First-principles data

Task: estimate the r2SCAN+rVV10 result for the thallium cadmium chloride Tl5Cd3Cl12 (P-62m).
Answer: density of states at the Fermi level with spin-orbit coupling 0.25 per eV per atom

Task: estimate the DFT (r2SCAN) result for the scandium manganese zinc carbide Sc2Mn4Zn3C3 (C2/c).
Answer: Sc 3d projected DOS at the Fermi level (states/eV per Sc atom) 0.70, Mn 3d projected DOS at the Fermi level (states/eV per Mn atom) 1.04, Zn 3d projected DOS at the Fermi level (states/eV per Zn atom) 0.015 and C 2p projected DOS at the Fermi level (states/eV per C atom) 0.18

Q: What does DFT (r2SCAN) give for the radium yttrium fluoride RaY2F8 (C2/m)?
A: The Y–F nearest-neighbor distance is 2.25 Å and the Ra–F nearest-neighbor distance is 2.81 Å.

Q: What does DFT (r2SCAN) give for Ca3Ag4In7 (C2/m)?
A: The Drude plasma energy ħΩ_p is 4.19 eV, the root mean square (RMS) electron velocity on the Fermi surface is 6.50 ×10⁵ m/s, the interconnect figure of merit ρλ is 19.7 ×10⁻¹⁶ Ω m², the smallest principal plasma frequency is 3.62 eV, the ħω_p (max) is 4.99 eV and the electrical resistivity times electron mean free path (ρ·λ) for transport along the best axis is 14.4 ×10⁻¹⁶ Ω m².

Task: estimate the DFT (r2SCAN) result for Y2Ni5B4 (C2/m).
Answer: shear modulus 82.8 GPa, Young's modulus of elasticity 213 GPa, Poisson's ratio ν 0.29, ρ_calc 6.59 g/cm³, bulk modulus (K) 167 GPa and A^U 0.63

Task: estimate the DFT (r2SCAN) result for Ta3Pd7Au2 intermetallic (I4/mmm).
Answer: ⟨V_Bader⟩(Ta) 13.1 Å^3, ⟨V_Bader⟩(Pd) 15.9 Å^3 and ⟨V_Bader⟩(Au) 18.2 Å^3

Task: estimate the hybrid DFT (HSE06) result for CrTi3Sn2P6O24 (R3).
Answer: calculated energy band gap 1.24 eV

Task: estimate the DFT (r2SCAN) result for ScMgHfFe intermetallic (P4mm).
Answer: ⟨V_Bader⟩(Sc) 14.0 Å^3, ⟨V_Bader⟩(Mg) 13.9 Å^3, ⟨V_Bader⟩(Hf) 24.6 Å^3 and ⟨V_Bader⟩(Fe) 25.5 Å^3